{"formula": "clean (112̄0) surface of AlN", "case": "neutral Sb atom on N's site, cell area 1.07 nm²", "xc": "r²SCAN+rVV10", "mean length of the Sb atom's bonds to the host (in the fifth atomic layer) [Å]": 2.52}